Computed values

1. ML BiOBr contacted by PdTe2: r2SCAN+rVV10 with HSE06 band edges (remark: this method failed a lab check: a barrier's change between two contacts, against spectra) hole Schottky barrier 3.179 eV
2. I4/mmm HfH2(101) contact to F-43m AlSb(110): r2SCAN+rVV10 with HSE06 band edges (remark: this method failed a lab check: a barrier's change between two metals on one substrate) electron Schottky barrier 0.84 eV, hole Schottky barrier 0.72 eV